Q: What does r2SCAN+rVV10 give for atomic O adsorbed on α-cristobalite SiO2(101) with 4.9 NH2 per nm² (coverage 0.61 per nm², reacted: NOH2 (with NH2 from the surface, on Si)) (remark: not checked against measurements; the surface is metastable, as it has a lower form; other products may be lower)?
A: The reactive adsorption energy from the gas (negative if exothermic) is -3.17 eV.